Calculated properties

Compound, Symmetry, Case, Functional, Surface formation energy [J/m2]
monoclinic Al3PAs2(100) surface, C2, 5.9 Å thick film, HSE, 0.94
tetragonal FeCo8(100) surface, I4/mmm, 7.4 Å thick film, MEAM (force field), 2.18